Computed values

At the transition-state theory on r²SCAN+rVV10 (no better than guessing on published processes) level, the initial uptake of bis(ethylcyclopentadienyl)ruthenium after the inhibitor 1,2,4-triazole (100 Pa; a layer with a one-molecule gap in each cell wherever it stays) on bare TiN(100) compared with a-Si₃N₄ terminated by 4.3 NH₂ and 4.3 NH groups per nm² (precursor at 10 Pa) (remark: this method missed its lab check on sticking probabilities; first steps on ideal surfaces, not a film's selectivity; one patch of a glass that a learned potential made; the slab has a lower form; this approach missed its lab check on selectivity; uptake on Si3N4 is rough; uptake on TiN(100) may be too low) shows a log10(rate on TiN(100) / rate on Si₃N₄) at 150 °C of -36.2, a log10(rate on TiN(100) / rate on Si₃N₄) at 250 °C of -29.2 and a log10(rate on TiN(100) / rate on Si₃N₄) at 350 °C of -24.4.